* Au$_{4}$CuPd$_{3}$ in C2/m, #12, (010) facet, 8.0-Å-thick slab: GGA-PBEsol specific surface energy 1.5 J m⁻²